When the ZnS1−xTex (x = 0.3125)/HgxZn1−xS (x = 0.375) interface (substrate: GaAs(110)) is calculated with HSE06 + spin-orbit coupling, the electron barrier from the first layer into the second is -0.826 eV, the hole barrier from the first layer into the second is 0.669 eV, the calculated first layer's gap is 1.954 eV and the calculated second layer's gap is 1.797 eV.

We ran a dielectric-dependent hybrid + spin-orbit coupling on the β-Al1.25In0.25Ga0.5O3/β-(AlxGa1−x)2O3 (x = 0.75) interface (substrate: β-Al1.5Ga0.5O3(001)) (remark: this method failed a lab check: barrier for holes) and found that its hole barrier from the first layer into the second is 0.195 eV.

We ran r2SCAN+rVV10 on Gd2BiO2 (101) (I4/mmm) deposited on BaPdS2 (010) (Cmcm) and found that its shortest distance across is 2.61 Å and its interface dipole is -0.23 eV.

We ran r2SCAN+rVV10 on MgO (100) (Fm-3m) deposited on Sr4P2O (001) (I4/mmm) and found that its work of separation is 0.59 J/m², its shortest distance across is 2.60 Å and its interface dipole is -0.17 eV.

We ran r2SCAN on the GaSb/LaTaO4 interface (remark: a learned potential made the glass; this method failed its lab check) and found that its insulator density is 6.990 g/cm³ and its insulator's optical permittivity is 4.053.

We ran r2SCAN+rVV10 on the Ru (0001)/MgO (110) (rock salt structure) interface and found that its spacing is 2.16 Å.

When Pm-3m PbTiO3(100) on F-43m BN(100) is calculated with r2SCAN+rVV10, the work of separation is 2.92 J/m², the shortest distance across is 1.37 Å and the interface dipole is -0.77 eV.

We ran r2SCAN+rVV10 with HSE06 band edges on the MgAl2O4 (111) (Fd-3m)/MgGeN2 (010) (Pna21) heterojunction and found that its valence offset (film less substrate) is -1.16 eV and its conduction offset (film less substrate) is 1.94 eV.